DFT results

Task: estimate the r²SCAN, from the optical spectrum result for tetragonal In6BaGe2 [P4/mmm].
Answer: Drude plasma energy ħω_p 5.46 eV

Q: What does r²SCAN, from the optical spectrum give for KBa3Bi4O12 [Pmm2]?
A: The Drude plasma energy ħω_p is 3.74 eV.

Q: What does r²SCAN, from the optical spectrum give for tetragonal HgMg2Ca2 [I4/mmm]?
A: The Drude plasma energy ħω_p is 5.51 eV.

Q: What does PBEsol, from the optical spectrum give for tetragonal Tc5SiB2 [I4/mcm] (wavelength: 633, thickness: 10)?
A: The Drude plasma energy ħω_p is 3.27 eV.

Task: estimate the r²SCAN, from the optical spectrum result for hexagonal GaMg2Li [P6_3/mmc].
Answer: Drude plasma energy ħω_p 3.89 eV

Task: estimate the r²SCAN+rVV10, from the optical spectrum result for tetragonal Zr2SiSb3 [P4/nmm].
Answer: Drude plasma energy ħω_p 3.16 eV

Q: What does r²SCAN, from the optical spectrum give for tetragonal Ga2MgY2 [P4/mbm]?
A: The Drude plasma energy ħω_p is 3.22 eV.

Q: What does PBEsol, from the optical spectrum give for CaMg7B2 [P3m1] (wavelength: 564, thickness: 10)?
A: The Drude plasma energy ħω_p is 5.02 eV.